We ran ωB97X-D3(BJ) on gaseous BMe3(SMe2)⁺ (doublet, cation of: (dimethyl sulfide)trimethylboron) and found that its highest Hirshfeld spin population on one methyl ligand is 0.67 and its Hirshfeld spin population on the dimethyl sulfide ligand is 0.04.